First-principles data

According to PBEsol+D4, CsHF (C2/m, No. 12) has a lowest optical phonon at the zone centre (negative if imaginary) of 35.97 cm⁻¹, a mean electronic relative permittivity of 2.252 and a long-wavelength refractive index (mean over directions) of 1.501.
According to GGA-PBEsol, LaYIr2B2N2 (P4mm) has a lowest optical phonon at the zone centre (negative if imaginary) of 95.14 cm⁻¹, a resistivity from phonons at 300 K (in the basal plane) of 31.43 μΩ cm, a resistivity from phonons at 300 K (along c) of 35.21 μΩ cm, an electron-phonon coupling constant λ of 0.383 and an electrons' mean free path at 300 K of 10.27 nm.
According to SevenNet-l3i5 (machine-learned potential), ZrTiSi2 (Pmc2_1, No. 26) has a lowest optical phonon at the zone centre (negative if imaginary) of 134.5 cm⁻¹.
At the GGA-PBEsol level, WN2 (P-6m2, No. 187) (+2.4% biaxial strain in the (10-10) plane) shows a lowest optical phonon at the zone centre (negative if imaginary) of 523.0 cm⁻¹.
At the PET-OMat-S (machine-learned potential) level, YTi2N3 (P-3m1, No. 164) shows a lowest optical phonon at the zone centre (negative if imaginary) of 155.7 cm⁻¹.
According to HISS, δ′-NbN (P6_3/mmc, No. 194) (+1.5% uniaxial strain along [1-100], other dimensions held) has a lowest optical phonon at the zone centre (negative if imaginary) of 178.7 cm⁻¹.
According to r²SCAN, Zr3VP4 (P3m1, No. 156) has a lowest optical phonon at the zone centre (negative if imaginary) of 111.8 cm⁻¹.
According to HSE, Y2ZnIn (P4/mmm, No. 123) (+1.2% uniaxial strain along [001]) has a lowest optical phonon at the zone centre (negative if imaginary) of 102.0 cm⁻¹.
According to BEEF-vdW, Al5N2P3 (R3m, No. 160) has a lowest optical phonon at the zone centre (negative if imaginary) of 78.97 cm⁻¹.
At the HSE level, CsNa2Bi (Pmmn) (at 3 GPa) (remark: doubtful: the result may have an error that comes from the set-up or the analysis) shows a lowest optical phonon at the zone centre (negative if imaginary) of 39.43 cm⁻¹.
At the PET-OMat-S (machine-learned potential) level, ScLaYAg (P4mm, No. 99) shows a lowest optical phonon at the zone centre (negative if imaginary) of 72.56 cm⁻¹.
According to HSE, BaReF6 (R-3, No. 148) has a lowest optical phonon at the zone centre (negative if imaginary) of 20.38 cm⁻¹.